r²SCAN predicts that NiPt2Fe3 (No. 12) has a net magnetic moment μ of 1.75 μB/atom.

PBEsol gives the (101) VTi4Ge3 surface (No. 140) (8.8 Å thick film) a surface formation energy of 2.11 J/m^2.